Simulation summary

| Formula | Case | Theory | Remark | Isotropic ⁵⁵Mn HFC a_iso [MHz] | Uniaxial hyperfine parameter b of manganese-55 (defined by A∥ = a + 2b) [MHz] |
|---|---|---|---|---|---|
| gallium nitride | P–Mn defect pair (PN–MnGa), charge +1, spin 3/2, about Cs symmetry, nucleus: Mn with 3 N at 1.88 to 1.89 Å and 1 P at 2.21 Å, part of the defect and with the most spin | r2SCAN on HSE06 geometries | transition-metal guests' couplings missed their lab check; the orbital term is left out, and may be large | -44.1 | -8.45 |